Calculated properties

| Formula | Functional | Remark | Result |
|---|---|---|---|
| gas-phase reaction SbMe2(SiH3) → SbMe2 + SiH3 | r2SCAN-D4//PBE0-D3(BJ) | - | bond dissociation energy at 298 K (as an enthalpy) 227.1 kJ mol⁻¹ |
| gas-phase reaction VO(OEt)3 → VO(OEt)2 + OEt | PBE0-D3(BJ) | not checked against measurements | bond dissociation energy at 298 K (as an enthalpy) 334.2 kJ mol⁻¹; entropy of reaction at 298 K and 1 bar 190 J/(mol K) |
| gas-phase reaction ZnEt2 → ZnEt + Et | PBE0-D3(BJ) | the same calculation in ωB97M-V missed its lab check | bond dissociation energy at 298 K (as an enthalpy) 260.3 kJ mol⁻¹; entropy of reaction at 298 K and 1 bar 178 J/(mol K) |
| gas-phase reaction Mo(NtBu)2Br2 → Mo(NtBu)2Br + Br | PBE0-D3(BJ) | - | bond dissociation energy at 298 K (as an enthalpy) 351.7 kJ mol⁻¹; entropy of reaction at 298 K and 1 bar 151 J/(mol K) |